Crystal & Case & Method & Remark & Result \\
\hline
diffusion of F along the W(110)–TiN(111) coincidence boundary, TiN being N-terminated & 14:13 supercell match, relative rotation 0.8°, with the strain (0.8% and -2.2%) applied to TiN & r2SCAN meta-GGA & this method missed its lab check; an idealized interface & substitutional fluorine energy relative to the most stable fluorine state there 0.00 eV; energy difference between the substitutional F–vacancy pair on W sites and the most stable state of F there 0.94 eV \\
hydroxylated α-cristobalite SiO2(101) with 4.9 single silanols per nm² & reaction O-MoCl4* + MeOH → O-MoCl3(OMe)* + HCl (co-reactant's ligand exchange; following O-H* + MoCl5 → O-MoCl4* + HCl; the grafted Mo is bonded to one O of the surface), lateral cell area of 1.63 nm² & rev-vdW-DF2//r²SCAN+rVV10 & r2SCAN+rVV10 missed its lab check on barriers; the path ends above the lowest product, and the step's own rise may be far lower; the saddle may be that of another motion & ΔE‡_overall, largest rise from any state to a subsequent one, desorption step included 1.16 eV \\
the aqueous oxidation of the Si-H bond of SiH(NH2)2-H (a cluster model of hydrogen-rich nitride or polysilazane) by HO2⁻ & 3 further explicit waters, etchant at 1 mol/L, multistep oxidation & r²SCAN-D4/SMD//B3LYP-D4 & this method missed its lab check; probably overstates the barrier, as another protonated group would leave first & Gibbs free energy of activation ΔG‡ at 25 °C for the greatest climb from the reactants or any previously reached minimum 60.2 kJ mol⁻¹; log10 of the pseudo-first-order Eyring rate constant per bond in s⁻¹ at 25 °C and 1 mol/L etchant 2.3 \\
clean (110) surface of molybdenum & one impact of a neutral 50 eV Ar atom, normally incident, aimed 0.87 Å from a top-layer Mo atom and 0.84 Å from one 2.1 Å deep, substrate temperature 0 K, depths relative to the highest substrate atom, negative above it & r²SCAN molecular dynamics & one trajectory, not a mean & projectile's kinetic energy 24.2 fs into the simulation 17.70 eV; projectile's kinetic energy 30.9 fs into the simulation 16.60 eV; projectile's kinetic energy 55.4 fs into the simulation 6.97 eV; projectile's kinetic energy 66.4 fs into the simulation 7.68 eV; projectile's kinetic energy 77 fs into the simulation 7.88 eV; projectile's kinetic energy 98 fs into the simulation 7.92 eV \\